First-principles data

Within DFT-r2SCAN, an In atom (bonded to 5 O; to 6 O without the defect; 2.69 Å from the defect) at an O vacancy holding one H (charge +1; as H on metal; the missing O was bonded to 3 In and 1 Zn; nearest metals Zn at 2.0 Å, In at 2.0 Å, In at 2.7 Å, In at 3.1 Å and Ga at 3.3 Å) in a-InGaZnO4 (cooling rate 3 K/ps) (remark: such values missed their lab check, which had only other elements; a learned potential made the glass) is found to have an indium-115 quadrupolar coupling C_Q of -130 MHz and an EFG asymmetry parameter η of 0.49.
the second transition state in the aqueous cleavage of the Si-O bond of SiH(OH)2-OSiH3 (a cluster model of hydrogen silsesquioxane) by water (helped by H3PO4) (3 further explicit waters, etchant at 1 mol/L, associative path; at this point: H transfer) was studied in B3LYP-D4/C-PCM, where its d(Si–O) for the bond to the leaving group equals 1.791 angstrom and its magnitude of the unstable-mode frequency equals 630 cm^-1.
Within rev-vdW-DF2, the reaction AlF2* → AlF* + F* on Ru(0001) (remark: this method missed its lab check) is found to have an activation barrier relative to the adsorbed reactant of 0.97 eV.
Within HISS, an unsaturated As bond with As, Ga and In back-bonds, one each, near the interface of Al2O3 on As-terminated In0.5Ga0.5As(001) (1.4 Å into the In0.5Ga0.5As from interface 2, the lower As-terminated (001) face of In0.5Ga0.5As against Al2O3, total charge 0, reaction: among the atoms of As• + H2O, a step that breaks O-H and forms As-H) (remark: one path at one site in one model; a more direct path may be much lower; not checked against measurements) is found to have an E_TS − E(DB⁰) − E(H2O, gas) of -0.53 eV.